First-principles data

Calculations on a (011)-oriented ZnSmCsTe₃ surface (Cmcm) (Zn termination above 2 Te) with r2SCAN+rVV10 yield an out-of-plane displacement of outer zinc atoms (positive away from the slab centre) of -0.47 Å.
With r2SCAN with HSE06 band edges, we obtain for a Sn self-interstitial in dicalcium stannate (Pbam) a no. of unpaired e⁻ (charge -2) of 0.00.
Calculations on a F–B defect pair (F_O–B_Si) in hafnium(IV) silicate (I4₁/amd) with DFT-HSE06 yield an ε(0/+) − Ev of 0.36 eV, a donor ionization energy (0/+) of 6.88 eV, an ε(2-/0) − Ev of 6.50 eV and an Ec − ε(2-/0) of 0.74 eV.
With DFT-r2SCAN, we obtain for Wᵢ migration in tetragonal tin(II) oxide (q=+3, unpaired electrons: 1) (remark: r2SCAN's barrier changed by +0.41 eV from the smaller supercell to the larger, so it may not be converged in the cell's size) a migration energy for two-dimensional diffusion in the (0 0 1) plane of 2.25 eV.